Calculated properties

compound  symmetry  system  functional  remark  result  expt.
trigonal Ti2ZrN3  No. 164  -  DFT-LDA  doubtful: it includes the strain energy of another functional's geometry  formation energy -2.1 eV per atom  -
rock-salt SrSe  Fm-3m  -  revPBE  -  mean electron effective mass 0.38 electron masses  -
rhombohedral NiPtFe2  No. 166  -  EAM (force field)  -  elastic constant C44 39.42 GPa; Poisson's ratio (Hill average) 0.377; longitudinal speed of sound in a polycrystal 4.124 km/s; transverse speed of sound in a polycrystal 1.834 km/s; elastic Debye temperature 269.4 K  -
orthorhombic MoW2NbSe8  No. 25  -  MS2  doubtful: it includes the strain energy of another functional's geometry  formation energy -0.7 eV per atom  -
wurtzite SiC  -  started as wurtzite  SevenNet-l3i5+D3(BJ) (machine-learned potential)  -  energy relative to the P3m1 structure 1.11 meV/atom  -
tetragonal NbP  No. 109  +2% uniaxial strain along [001], other dimensions held  DFT (PBEsol)  -  energy relative to the unstrained cell 4.758 meV/atom; uniaxial stress, positive in tension 5.275 GPa  -
GaSe  -  freestanding sheet  DFT (PBEsol)  -  electron affinity 3.8 eV  -
rhombohedral Hf5CN4  No. 166  -1.6% biaxial strain in the (0001) plane  DFT (PBE)  -  volume 12 Å³ per atom  -
cubic InF3  No. 221  -  DFT (PBE)  -  density 3.870 g/cm³; mean distance to the nearest neighbour 2.096 Å; lattice constant a 4.193 Å; mean distance from the In site to its 6 nearest neighbours 2.096 Å  InF3 (hexagonal, R-3c): density 4.39 g/cm³ (298 K)
orthorhombic Zr2ScKO6  No. 25  at 6 GPa  vdW-DF2  doubtful  hole mass (harmonic mean over directions) 2.157 m_e  -
tetragonal ZnSiSb2  No. 123  -  vdW-DF  -  volume 25 Å³ per atom  -
tetragonal WHfSe5  No. 107  at 3 GPa  DFT (PBE)  -  density of states within about 0.2 eV of the Fermi level 0.547 states/eV per atom  -